First-principles data

Crystal & Case & Theory & Remark & Bader charge of Zr (ground state) [e] & Bader charge of Zr (with the core hole, counting its charge) [e] & Range of the initial-state Zr 3d5/2 shifts over the like atoms (highest less lowest) [eV] \\
\hline
bare monoclinic ZrO2(-111) & surface Zr atom (bonded to 6 O, and to F of the adsorbate; 1.1 Å below the adsorbate-free surface's top heavy atom; one of 2 alike) beside intact adsorbed hexafluorobutadiene, coverage 0.75 per nm² & r²SCAN on r²SCAN+rVV10 geometries & at best metastable, as a reacted form is lower & 2.66 & 2.69 & 0.19 \\